DFT results

compound & space group & system & theory & remark & result & lab value \\
\hline
KAlGeO4 & I-4 & - & SevenNet-0+D3(BJ) (machine-learned potential) & - & shear modulus (Hill average) 18.85 GPa; Young's modulus (Hill average) 50.37 GPa; elastic constant C11 101.0 GPa; elastic constant C12 25.72 GPa; elastic constant C13 37.47 GPa; elastic constant C33 63.34 GPa & - \\
strontium magnesium telluride (Sr$_{4}$MgTe$_{5}$) & I4/mmm, #139 & - & DFT (PBEsol) & without LO-TO splitting & highest zone-center phonon frequency 191 cm⁻¹ & - \\
ScAl2N3 & I-4m2 & - & SevenNet-0 (machine-learned potential) & - & lowest optical phonon at the zone centre (negative if imaginary) 208.0 cm⁻¹ & - \\
intermetallic TaNbMo$_{8}$ & Cmmm, #65 & - & DFT (PBEsol) & - & lowest optical phonon at the zone centre (negative if imaginary) 114.4 cm⁻¹ & - \\
SnSiGe$_{2}$ & P-4m2, #115 & ε$_{biax}$ = -0.75% in the (001) plane & PBEsol on HSE06 bands with spin–orbit coupling & - & electron mobility at 300 K (mean over directions) 2952 cm²/(V s); electron mobility at 300 K (in the strained plane, on average) 2696 cm²/(V s); electron mobility at 300 K (normal to the strained plane) 3466 cm²/(V s); hole mobility at 300 K (in the strained plane, on average) 3855 cm²/(V s) & - \\
mercury(II) cyanamide (HgCN$_{2}$) & P2$_{1}$/c, #14 & uniaxially strained by -2.4% along [001] & rVV10 & without LO-TO splitting & highest zone-center phonon frequency 2029 cm⁻¹ & - \\
AlB$_{4}$P$_{5}$ & R3m, #160 & - & DFT (PBEsol) & - & formation energy -0.30 eV per atom & - \\
cesium lead iridium hydride (CsPbIrH$_{6}$) & P3m1, #156 & - & MN15-L & - & mean electron effective mass 0.96 electron masses & - \\
lead mercury tin selenide (PbHgSn$_{2}$Se$_{4}$) & Pmmm, #47 & - & DFT (r2SCAN) & - & density of states within about 0.2 eV of the Fermi level 0.131 states/eV per atom & - \\
La$_{2}$Sn$_{2}$S$_{3}$OCl$_{2}$ & Pm, #6 & fixed La$_{2}$Pb$_{2}$S$_{3}$OCl$_{2}$ cell & hybrid DFT (HSE06) & - & calculated smallest direct gap 2.359 eV & - \\
intermetallic Hf$_{2}$Co & I4/mcm, #140 & - & DFT (PBEsol) & - & calculated band gap 0.00 eV & Hf2Co (E9_3, Fd-3m): band gap 0 eV (a metal, no gap) \\
Mg3N2 & P63/mmc & -1.5% biaxial strain in the (0001) plane & SevenNet-0 (machine-learned potential) & - & lowest optical phonon at the zone centre (negative if imaginary) 121.6 cm⁻¹ & - \\